When a Rb2PdH4(100) slab in I4/mmm (film 9.0 angstroms in thickness) is calculated with PBEsol, the electron affinity is 2.09 eV. When a neutral Zn vacancy in Cs4CdZnPb2 in C2/m (32-atom cell, from the pure elements) is calculated with PBEsol, the defect formation energy is 0.60 eV. We ran mBEEF on InGa4Al3P8 in P-42m and found that its calculated widest gap near the Fermi level is 2.110 eV and its calculated gap between filled and empty levels is 2.110 eV. When LuAlF6 in Fm-3m is calculated with PBEsol+D3(BJ), the mean electron mass is 0.55 m_e.